Simulation summary

With r2SCAN meta-GGA, we obtain for one impact of a neutral 25 eV Kr atom on hydrogen-terminated silicon (100) in the 2×1 reconstruction (one H at each end of every dimer) (at normal incidence onto a 0 K slab, aimed 0.1 Å from the highest Si, flight line 0.58 Å from H (height 1.4 Å above the top) and 0.10 Å from Si (at the top)) (remark: not checked against measurements; not converged with the k-mesh; one trajectory, not a mean) an E(relaxed slab) + E(departed species at rest) − E(initial slab) − E(free projectile) of 8.00 eV. Calculations on one impact of a neutral 25 eV Ar atom on amorphous SiO2 with 4.1 Si-CH3 per nm² (incident along the normal, aimed at a point 0.1 Å from the highest Si atom, on a line that passes 1.28 Å from H 1.7 Å above the top and 1.40 Å from C 0.8 Å above the top, slab at 0 K) with r²SCAN+rVV10 on r²SCAN geometries (remark: not checked against measurements; one trajectory, not a mean; a learned potential made the glass; too near zero to tell its sign) yield an E(relaxed slab) + E(departed species at rest) − E(initial slab) − E(free projectile) of 0.00 eV. With r2SCAN meta-GGA, we obtain for one impact of a neutral 5 eV O atom on rearranged form of amorphous Si3N4 with NH2 and NH (incident along the normal, on a line that passes 1.12 Å from N 4.2 Å below the top and 0.41 Å from Si 5.2 Å below the top, slab at 0 K) (remark: not checked against measurements; one trajectory, not a mean; a learned potential made the glass) an irreversible energy change: relaxed slab with the O and all ejecta at rest, over the untouched slab and the free projectile of -1.46 eV.